Simulation summary

formula  space group  system  theory  remark  result
wurtzite AlN  P63mc  Hf on Al's site next to Hf on Al's site, charge -2, atom: Hf with 5 N at 2.04 to 2.86 Å, part of the defect  r²SCAN  -  net Bader charge on Hf in the ground state 1.38 e
W(110)/monoclinic HfO₂(010)/W(110) with an excess of 5.6 O atoms nm⁻²  -  Hf atom (bonded to 6 O at 2.01 to 2.74 Å and 1 W at 3.22 Å; 2.0 Å from the defect's centre; 2.6 Å into the monoclinic HfO2(010) from the electrode's outer plane) at an O vacancy (1.9 Å into the monoclinic HfO2(010) from the electrode's outer plane) in a stack  r²SCAN  one small model of the interface  Hf Bader charge (ground state) 2.48 e; electron accumulation on the atom upon its core ionization, counted over bands within approx. 1 eV of the Fermi level 0.54
fluorinated monoclinic HfO2(-111), with 18.3 F per nm²  -  surface Hf atom (bonded to 3 O, 4 F and H; 2.2 Å below the adsorbate-free surface's top heavy atom) beside intact adsorbed SiH3(NiPr2), coverage 0.76 per nm²  r2SCAN on r2SCAN+rVV10 geometries  the surface is metastable, as it has a lower form; a bond of the surface opens  Hf Bader charge (ground state) 2.67 e
(001)-oriented monoclinic HfO₂ between two (111)-oriented TiN electrodes  -  Hf atom (bonded to 4 O at 2.02 to 2.22 Å and 1 Ti at 3.09 Å; 1.8 Å from the defect's centre; 2.5 Å into the monoclinic HfO2(001) from the electrode's outer plane) at an O vacancy (0.9 Å outside the electrode's outer plane) in a stack  r²SCAN  one small model of the interface  Hf Bader charge (ground state) 1.59 e; electron accumulation on the atom upon its core ionization, counted over bands within approx. 1 eV of the Fermi level 0.26
Al1 C1 Ti2  P6₃/mmc  Hf diffusion via vacancies, Al-site substitutional–vacancy pair, vacancy also on the Al site  r²SCAN  -  net atomic charge of Hf from Bader analysis, lowest-energy state -0.03 e; m_Hf, lowest-energy state 0.28 μB; defect-induced volume change upon relaxation, lowest-energy state 3.8 Å³; shortest Hf–Ti interatomic distance in the most stable configuration 2.91 Å; shortest Hf–Al interatomic distance in the most stable configuration 3.03 Å
β-Si₃N₄(0001) (6.0 NH₂/nm², 6.0 NH/nm²)  -  Hf atom (in a molecule with no bond to the surface; bonded to 4 N) of intact adsorbed Hf(NEt2)4, areal coverage of 0.67 per square nanometer  r2SCAN on r2SCAN+rVV10 geometries  -  Hf Bader charge (ground state) 2.31 e; Bader atomic charge q(Hf) in the core-hole final state, hole charge counted 2.29 e; Bader electrons gained by the adsorbate upon core-hole creation (overestimates the charge transfer) 0.06
Hf1 O4 Zr1  Pc  Ga_Hf-V_O, polar orthorhombic phase, Hf and Zr in alternate (001) planes, charge -3, on the O site with 2 Hf at 2.04 to 2.14 Å and 1 Zr at 2.17 Å, atom: Hf with 6 O at 2.06 to 2.40 Å and 1 Ga at 2.81 Å, 2.1 Å from the defect  r²SCAN  -  net Bader charge on Hf in the ground state 2.40 e; defect-induced change in the Bader charge on hafnium -0.27 e
monoclinic ZrO₂  -  Hf_Zr-Nb_Zr, charge +1, atom: Hf with 7 O at 2.05 to 2.24 Å, part of the defect  r²SCAN  -  net Bader charge on Hf in the ground state 2.65 e
bare (111) face of Cu₂O  -  Hf atom (bonded to 3 N and 5 C, and to O of the surface) of intact adsorbed HfCp(NMe2)3, areal coverage of 0.81 per square nanometer  r2SCAN on r2SCAN+rVV10 geometries  another termination may be more stable; the surface is metastable, as it has a lower form; partly dissociated, with a bond stretched by over 18%; less sure, as electrons probably drifted into a level that the hole pulls down  Bader atomic charge q(Hf) in the core-hole final state, hole charge counted 2.25 e; Bader electrons gained by the adsorbate upon core-hole creation (overestimates the charge transfer) 0.38